DFT results

crystal; space group; system; functional; result
HfZrTi2O8; Pm; -1% uniaxial strain along [001]; DFT-PBEsol; electron effective mass m* 0.97 m_0
TiCrN2; P4/mmm; -1.2% biaxial strain in the (110) plane; optB86b-vdW; net magnetic moment μ 0.59 μB per atom